Task: estimate the r2SCAN+rVV10 with HSE06 band edges result for P21 HfZrO4(10-2) [ferroelectric hafnia (210)] on C2/c Ta2O5(100).
Answer: valence band offset (HfZrO₄ relative to Ta₂O₅) 0.679 eV and conduction band offset (HfZrO₄ relative to Ta₂O₅) 1.71 eV

Task: estimate the r2SCAN+rVV10 with HSE06 band edges result for the Cu₂CdSnS₄ (001)/AgLaOS (001) heterojunction.
Answer: valence band offset (Cu₂CdSnS₄ relative to AgLaOS) 0.321 eV and conduction band offset (Cu₂CdSnS₄ relative to AgLaOS) -1.00 eV